First-principles data

[binary-encounter-Bethe (BEB) theory on G0W0 levels//ωB97X-D3(BJ)] gaseous RuH(iPr-amd)(CO)2, name: dicarbonyl(N,N'-diisopropylacetamidinato)hydridoruthenium (remark: not checked against measurements): total EI cross section (8 eV) = 0.0954 Å², total EI cross section (10 eV) = 0.805 Å², total EI cross section (12 eV) = 2.20 Å², total EI cross section (15 eV) = 5.90 Å², total EI cross section (20 eV) = 14.5 Å², total EI cross section (30 eV) = 27.1 Å²